{"compound": "vanadium disilicide", "space_group": "I4/mmm", "system": "neutral missing Si atom, 27-atom supercell", "method": "HSE", "average DOS within approximately ±0.4 eV of the Fermi level [states/eV per atom]": 0.398}
{"compound": "BaTiAs2O8", "space_group": "P-3", "system": "Cl substituting for O (4-fold site), 1 in 24", "method": "r²SCAN", "lattice parameter a [Å]": 5.205, "unit cell dimension c [Å]": 7.684, "d_avg (doped site to nearest atom) [Å]": 2.596, "atomic volume change ΔΩ/Ω_0 [%]": 4.426}
{"compound": "IrCo₃Ni₄", "space_group": "C2/m", "method": "LDA", "average DOS within approximately ±0.4 eV of the Fermi level [states/eV per atom]": 1.315, "spin polarization ratio near the Fermi energy [%]": -45.07, "largest atomic spin magnetic moment [μ_B]": 1.629}
{"compound": "In₂AlAs₂Sb (0 1 0) surface", "space_group": "Cm", "system": "6.5 Å slab", "method": "TASK", "IP [eV]": 5.09}
{"compound": "Zn5SSe3Te", "space_group": "R3m", "method": "GGA-PBEsol", "cell volume per atom [Å3/atom]": 22.8}
{"compound": "V₅Cr₃", "system": "(110)-oriented film, thickness of about 8 Å, with substitution of the outermost Cr by Fe", "method": "LDA", "average DOS within approximately ±0.2 eV of the Fermi level [states/eV per atom]": 1.033}
{"compound": "Y₄RuPt₃ (1 1 0) surface", "space_group": "P4/mmm", "system": "7.3 Å slab", "method": "r²SCAN", "mean nearest-neighbour distance [Å]": 2.907, "film thickness measured between the outermost atomic centers [Å]": 4.910, "minimum nearest-neighbour distance [Å]": 2.770}
{"compound": "Zr₂PdPtIn₄", "space_group": "P4/mmm", "method": "r²SCAN+SOC", "average DOS within approximately ±0.4 eV of the Fermi level [states/eV per atom]": 0.424}
{"compound": "Ti₅Ge₂Sb", "space_group": "I4/mcm", "system": "neutral Ti self-interstitial, 32-atom supercell", "method": "LDA", "average DOS within approximately ±0.4 eV of the Fermi level [states/eV per atom]": 0.940}
{"compound": "Ni4Au3", "space_group": "I4/mmm", "method": "GGA-PBEsol", "lattice parameter a [Å]": 2.767, "unit cell dimension c [Å]": 24.26, "mass per unit volume [g/cc]": 14.77, "mean nearest-neighbour distance [Å]": 2.502, "minimum nearest-neighbour distance [Å]": 2.384}
{"compound": "Zr₃Nb₂Ge₃", "space_group": "P6₃/mcm", "system": "Sn-on-Ge substitution, 1 of 12 replaced", "method": "r²SCAN+SOC", "average DOS within approximately ±0.4 eV of the Fermi level [states/eV per atom]": 0.546}
{"compound": "ScHCl", "space_group": "R-3m", "system": "W-on-Sc substitution, 1 of 8 replaced", "method": "rVV10", "average DOS within approximately ±0.4 eV of the Fermi level [states/eV per atom]": 0.391}